FeCo9Pd2 [P3m1, No. 156] / PET-OMat-S (machine-learned potential) / bulk modulus B0 153 GPa
Nb2Rh2GaBi [I-42d] / vdW-DF2 / enthalpy of formation -0.3 eV atom⁻¹
LaLuO3 [P3m1, No. 156] / MACE-MPA-0 (machine-learned potential) / atomic volume 15 A^3/atom
MgHfN2 [P3m1, No. 156] / r²SCAN / enthalpy of formation -1.6 eV atom⁻¹